crystal	symmetry	functional	result
InAlSeTe	No. 156	rev-vdW-DF2	cell length a 4.056 Å; c-axis length 17.12 Å; crystal density 4.744 g/cm3; mean distance to the closest neighbouring atom 2.663 Å; shortest Se–neighbor distance in the first coordination shell 2.561 Å; distance from Se to its farthest first-shell neighbor 2.678 Å
BaSrHf₂O₆	No. 123	GGA-PBE	volume 14.5 Å³ per atom